LiCuGa2S4 (Ama2, #40)
functional: PET-OMat-S (machine-learned potential)
energy relative to the I-4 ordering: 53.84 meV atom⁻¹

CdGa2Se4 (Aem2)
functional: PET-OMat-S (machine-learned potential)
energy relative to the I-4 ordering: 17.02 meV atom⁻¹

HgGa2S4 (Ama2, #40)
functional: PW91
remark: doubtful: it includes the strain energy of another functional's geometry
energy relative to the I-4 ordering: 47.47 meV atom⁻¹

CdZnSn2Sb4 (Fmm2)
functional: DFT (PBE)
energy relative to the I-4 ordering: 6.593 meV atom⁻¹

CdIn2S4 (Aem2)
functional: DFT (PBEsol)
energy relative to the I-4 ordering: 13.65 meV atom⁻¹

HgIn2Te4 (Ama2, #40)
functional: DFT (PBEsol)
energy relative to the I-4 ordering: 13.08 meV atom⁻¹

Cd2SnGeAs4 (Aem2, #39)
functional: r2SCAN meta-GGA
energy relative to the I-4 ordering: 37.86 meV atom⁻¹

ZnIn2Se4 (Aem2, #39)
functional: PBEsol+U
remark: doubtful: it includes the strain energy of another functional's geometry
energy relative to the I-4 ordering: 9.061 meV atom⁻¹

Cu2ZnSnSe4 (Fmm2)
functional: PET-OMat-S (machine-learned potential)
energy relative to the I-4 ordering: 1.335 meV atom⁻¹

In2GaAlN4 (Ama2, #40)
functional: DFT (PBE)
energy relative to the I-4 ordering: 27.52 meV atom⁻¹

ZnGa2S4 (P1, #1)
functional: PET-MAD-S 1.6 (machine-learned potential)
energy relative to the I-4 ordering: 20.65 meV atom⁻¹

ScInAl2N4 (I-42m)
functional: PET-OMat-S (machine-learned potential)
energy relative to the I-4 ordering: 34.81 meV atom⁻¹